DFT results

Formula	Symmetry	System	Theory	Result
ordered Mg$_{0.5}$Zn$_{0.5}$S$_{0.25}$Se$_{0.75}$	P$\bar{4}$2$_1$m	-	B3PW91	theoretical smallest direct gap 3.372 eV; median energy of the optical transitions 7.329 eV
K$_2$RuO$_2$F$_4$	C2/m	-	HSE06	theoretical smallest direct gap 3.262 eV
Hf$_2$SnS$_4$Se$_2$	P3m1	under 2 GPa pressure	rev-vdW-DF2	theoretical smallest direct gap 1.085 eV
InGaCdO4	R3m	-	r2SCANh	theoretical smallest direct gap 1.982 eV